Computed values

* tetragonal NdAg5As2 (space group P4/nmm, No. 129): r²SCAN volume 19.5 Å3/atom
* BPN2F2 (space group P21): optB86b-vdW net spin moment 0.00 μB/atom